DFT results

According to r²SCAN on HSE06 geometries, Si on C's site next to Ti on Si's site in 4H-SiC [P63mc] (4H polytype, charge -1, spin 1/2, on the quasi-cubic site of C and the quasi-cubic site of Si, about Cs symmetry, nucleus: C with 4 Si at 1.92 to 1.97 Å and 1 Ti at 2.36 Å, 2.36 Å from the atom with the most spin) (remark: a mean over unlike nuclei or directions; in a test radical the isotropic part was over 25% off the all-electron value) has an A_iso(¹³C) of -4.06 MHz and a b(¹³C) (where A∥ = a + 2b) of 2.62 MHz.